DFT results

compound; space group; case; theory; remark; γ_surf [J/m^2]
Bi8Ge3O18; P1; (1 0 2) surface; r²SCAN; perhaps lowered by a distortion; 0.4
CsSiF5; R3m; (10-17) surface; r²SCAN+rVV10; -; 0.1
Cu(NO3)2; P4_12_12; (1 0 2) surface; r²SCAN+U+rVV10; perhaps lowered by a distortion; 0.1
TiTaMo; P3m1; (01-11) surface; r²SCAN; -; 2.5
InGaAs2; Pca21; (100) surface; r²SCAN+rVV10; -; 0.8
Na5In2Ga3O10; C2/m; (1 5 1) surface; r²SCAN+rVV10; -; 0.9
HfGe7O16; P2; (10-1) surface; r²SCAN; -; 1.1
Li2HgAl2S5; C2; (11-3) surface; r²SCAN; may be polar; 0.6
PtSn4; P3_121; (10-10) surface; r²SCAN; -; 0.5
cubic BaNbO3; -; (2 1 0) surface; r²SCAN+rVV10; -; 1.7
Pb4PtIr3O14; Pmna; (2 0 1) surface; r²SCAN; -; 1.2
LuHf2Os6; R-3m; (11-29) surface; r²SCAN; -; 2.7
KBiO3; Pn-3; (1 1 0) surface; r²SCAN; may be polar; 0.7
Zn2VF6; P4_2/mnm; (2 0 1) surface; r²SCAN+U; -; 0.7
Al32BiAs31; P-43m; (110) surface; r²SCAN; -; 0.8
VFeBi; F-43m; (2 1 1) surface; r²SCAN; -; 0.9